DFT results

1. manganese aluminum in Pm-3m, +0.5% biaxial strain in the (110) plane: DFT-LDA density of electronic states g(E) within roughly 0.2 eV on either side of the Fermi level 1.204 states/eV per atom, average band velocity magnitude at E_F 2.310 10⁵ m/s, spin polarization around the Fermi energy -75.89 %, highest spin moment of any atom 1.887 Bohr magnetons; vs lab value: unstrained MnAl (τ, P4/mmm): ordered moment 1.94 μB (for Mn)
2. TiCo4Ge3 in I4/mmm: rMS-RPBEl density of electronic states g(E) within roughly 0.2 eV on either side of the Fermi level 0.270 states/eV per atom, spin polarization around the Fermi energy 73.94 %, highest spin moment of any atom 0.993 Bohr magnetons
3. Nb3GaN in Cmcm, -1.6% biaxial strain in the (001) plane: HSE06 hybrid DFT density of electronic states g(E) within roughly 0.2 eV on either side of the Fermi level 0.399 states/eV per atom, total energy per atom referenced to zero strain 9.728 meV per atom, half-trace of the in-plane stress tensor (compression negative) -6.941 GPa
4. GaAlNBi in Pmn21, +1.2% biaxial strain in the (010) plane: r2SCAN+D3(BJ) density of electronic states g(E) within roughly 0.2 eV on either side of the Fermi level 0.290 states/eV per atom, total energy per atom referenced to zero strain 2.865 meV per atom, half-trace of the in-plane stress tensor (compression negative) 1.950 GPa
5. Ti2Au4Cd3 in P-3m1: HSE06 hybrid DFT density of electronic states g(E) within roughly 0.2 eV on either side of the Fermi level 0.451 states/eV per atom
6. RePd6Au2 in C2/m, +1% biaxial strain in the (010) plane, other dimensions held: AM05 density of electronic states g(E) within roughly 0.2 eV on either side of the Fermi level 1.154 states/eV per atom
7. VCr2 in P2_1/m: DFT (PBEsol) density of electronic states g(E) within roughly 0.2 eV on either side of the Fermi level 0.608 states/eV per atom
8. SrMoPO2 in P4/mmm: optB88-vdW density of electronic states g(E) within roughly 0.2 eV on either side of the Fermi level 0.331 states/eV per atom
9. YPt4Ag in F-43m, on the lattice of CaPt4Ag: DFT (PBEsol) density of electronic states g(E) within roughly 0.2 eV on either side of the Fermi level 0.684 states/eV per atom
10. V3PtN in Pm-3m: DFT-LDA density of electronic states g(E) within roughly 0.2 eV on either side of the Fermi level 0.897 states/eV per atom
11. Zr3S4Te2 in P3m1: rev-vdW-DF2 density of electronic states g(E) within roughly 0.2 eV on either side of the Fermi level 0.280 states/eV per atom
12. PtAg3 in I4/mmm: r2SCAN+SOC density of electronic states g(E) within roughly 0.2 eV on either side of the Fermi level 0.286 states/eV per atom, average band velocity magnitude at E_F 9.108 10⁵ m/s
13. Ge3Si3C4 in R3m, at 2 GPa: r2SCAN+rVV10 density of electronic states g(E) within roughly 0.2 eV on either side of the Fermi level 0.198 states/eV per atom
14. Ti2NbSe3Te3 in P3m1: v2-sregTM density of electronic states g(E) within roughly 0.2 eV on either side of the Fermi level 0.553 states/eV per atom
15. HfRu2Cu in P4/mmm, at 12 GPa: DFT-LDA density of electronic states g(E) within roughly 0.2 eV on either side of the Fermi level 1.040 states/eV per atom
16. Mg2PdAl in P4/mmm: LAK density of electronic states g(E) within roughly 0.2 eV on either side of the Fermi level 0.324 states/eV per atom, average band velocity magnitude at E_F 9.485 10⁵ m/s